Calculated properties

We ran HISS on a neutral Hf monovacancy (V_{Hf}) in hexagonal Al₂Cu₄HfCa (P-6m2, hexagonal) (supercell size: 32 atoms) and found that its DOS near EF (about ±0.4 eV) is 0.332 states/eV per atom.